## CuInSiS4 (I-4)
r²SCAN results
mean longitudinal polar phonon: 33 meV

## rhombohedral ordered Mg0.5Hg0.5O (R-3m)
r²SCAN results
mean longitudinal polar phonon: 67 meV